Simulation summary

EAM (force field) gives WMo (space group Fd-3m) a volume of 15.9 Å³ per atom. PET-OMAD-S (machine-learned potential) gives Ta$_7$Zn$_6$ (space group R$\bar{3}$m) a volume of 15.5 Å³ per atom. GGA-PBEsol gives Mn$_{23}$B$_6$ (space group Fm$\bar{3}$m) (at 1.5 GPa) (remark: doubtful) a lattice constant a of 10.33 Å, a density of 8.014 g/cm³, a mean distance to the nearest neighbour of 2.101 Å and a mean distance from the B site to its 8 nearest neighbours of 2.070 Å. AM05 gives V3B4 (space group Immm) (+4.5% shear strain between [001] and [010]) a density of states within about 0.2 eV of the Fermi level of 0.412 states/eV per atom.